r2SCAN molecular dynamics run on monolayer of MoS2, then modified (S replaced by O: 2.9 per nm²), recoil ejection of MoO from the surface, kick along the outward normal to the group MoO as a whole with ligands that it shared with its neighbours, which has 4 Mo-S, 1 Mo-O and 2 O-Mo bonds to the surface and whose Mo lies 1.66 Å below the highest atom, 1.40 nm² cell at 0 K, one trajectory after a recoil of 19.29 eV finished: magnetic moment summed over the atomic spheres of the MoO at 95.3 fs = 1.63 μB, magnetic moment summed over the atomic spheres of the MoO at 118.99 fs = 1.28 μB, magnetic moment summed over the atomic spheres of the MoO at 144.76 fs = 1.36 μB, magnetic moment summed over the atomic spheres of the MoO at 183.36 fs = 1.20 μB, magnetic moment summed over the atomic spheres of the MoO at 220.67 fs = 1.35 μB